Calculated properties

ωB97M-V//r2SCAN+rVV10 predicts that the reaction Si-H* + SbCl3 → Si-SbCl2* + HCl (ligand exchange on a hydrogen-ended surface) on H-terminated Si(100)-(2×1) with one H per dimer atom (lateral cell area of 1.18 nm²) (remark: not checked against measurements) has an E$_{ads}$ before reaction (negative = bound) of -0.50 eV, an energy change on going from the separated reactants to the separated products of -0.05 eV, a reaction energy excluding product desorption (separated reactants to adsorbed products) of -0.09 eV and a desorption energy of the gaseous product of 0.03 eV. r2SCAN+rVV10 gives the reaction B(CH3)3(g) → B(CH3)2* + CH3* (dissociative adsorption; the two halves go to the two atoms of one dimer) at whichever two nearby dimer atoms give the lowest path (bare Ge and bare Ge) on clean Ge(001)-2x1 (lateral cell area of 2.56 nm²) (remark: not checked against measurements) an E$_{ads}$ before reaction (negative = bound) of -0.49 eV and an overall reaction energy, from the separated reactants to the product of -1.24 eV. HSE06-D3(BJ)//r2SCAN+rVV10 with a ωB97M-V cluster correction gives the reaction N-H* + Zr(OMe)4 → N-Zr(OMe)3* + MeOH (first ligand exchange) on β-Si$_3$N$_4$(0001) (NH$_2$: 6.0/nm², NH: 6.0/nm²) (lateral cell size 1.50 nm²) (remark: not checked against measurements) an adsorption energy E$_{ads}$ of the reactant (negative = exothermic) of -1.23 eV, a final-state energy with the by-product desorbed, referenced to the isolated reactants of 0.12 eV, an energy change on going from infinitely separated reactants to surface-bound products, before any desorb of -0.79 eV and a desorption energy of the gas-phase product of 0.91 eV. rev-vdW-DF2//r2SCAN+rVV10 gives the etch step (*O)2SiF2 + HCl(g) → (*O)SiClF2 + *OH (HCl breaking the Si-O back bond; once the site has reacted with 1 HF) on α-cristobalite SiO$_2$(101) at 4.9 NH$_2$/nm² (1.63 nm² slab model) (remark: not checked against measurements; a proton is already shared or passed in the adsorbed state; the surface is metastable, as it has a lower form) an adsorption energy E$_{ads}$ before reaction (negative = exothermic) of -0.65 eV. RPBE//r2SCAN+rVV10 predicts that the reaction Fe(CO)5 → Fe(CO)4* + CO (neutral ligand's displacement) on hydroxylated monoclinic HfO$_2$($\bar{1}$11) with 2.3 terminal and 2.3 bridging OH/nm² (lateral cell area of 1.31 nm²) (remark: not checked against measurements) has an E$_{ads}$ before reaction (negative = bound) of 0.53 eV, an energy change on going from the separated reactants to the separated products of 1.95 eV, a ΔE$_{rxn}$ from the separated reactants to the separated products, at the most favourable site found of 1.54 eV, a reaction energy excluding product desorption (separated reactants to adsorbed products) of 1.92 eV and a desorption energy of the gaseous product of 0.02 eV. rev-vdW-DF2//r2SCAN+rVV10 gives the reaction O-AlMeCl* + O3 → O-AlCl(CH2-OOOH)* (oxidant's insertion; following O-H* + AlMe2Cl → O-AlMeCl* + CH4; the grafted Al is bonded to one O and two OH of the surface) on hydroxylated α-Al2O3(0001), with 15.3 bridging OH per nm² (1.37 nm² cell) (remark: not checked against measurements) an E$_{ads}$ before reaction (negative = bound) of -0.47 eV and an overall reaction energy, from the separated reactants to the product of -2.09 eV.